DFT results

Bi2Sb4Te9 in P1
functional: r²SCAN+D3(BJ)
lattice constant a: 4.315 Å
lattice constant b: 10.67 Å
lattice constant c: 11.43 Å

Al2In4As5P in P1, #1
functional: PBEsol+D3
hole mass (harmonic mean over directions): 0.082 m_e

ordered Cd0.5Zn0.5Al1.5Ga0.5O4 in R3m, #160
functional: DFT-PBEsol
energy of formation: -2.4 eV/atom

hafnium silicon selenide in P4/nmm, #129, (100) surface, 5.3 Å thick
functional: DFT-PBEsol
work function: 4.7 eV

tetragonal silver gallium sulfide, (110) surface, 6.0 Å thick
functional: PBE0@PBE
calculated band gap: 3.8 eV
observed: bulk AgGaS2 (chalcopyrite, I-42d): band gap 2.6 eV (direct, approximate)

Sn2PtSSe5 in Cm, #8, ultrathin sheet, 2 ML
functional: DFT-HSE06
calculated band gap: 2.1 eV

CuPt-ordered In2AsSb in R3m, (11-20) surface, 4.5 Å film
functional: DFT-PBEsol
ionization energy: 5.0 eV

KNi2Se2 in I4/mmm, #139, (100) surface, 5.8 Å thick
functional: DFT-PBEsol
surface energy: 0.5 J/m2

V2CoNiSiGe in I212121
functional: DFT-r2SCAN
remark: doubtful
density of states within about 0.4 eV of the Fermi level: 0.503 states/eV per atom
spin polarisation near the Fermi level: 81.08 %

Sn4GeSi3 in R3m, under +1% of biaxial strain in the (0001) plane
functional: DFT-r2SCAN
density of states within about 0.4 eV of the Fermi level: 0.148 states/eV per atom

wurtzite magnesium telluride in P6_3mc, #186, (10-10) surface, 12.0 Å thick
functional: DFT (LDA)
ionization energy: 6.0 eV

NbPt2Al3 in Pmc2_1, #26, Cu replacing Pt (11-fold site), on 1 of 8 sublattice sites
functional: DFT-PBE
substitution energy: 1.3 eV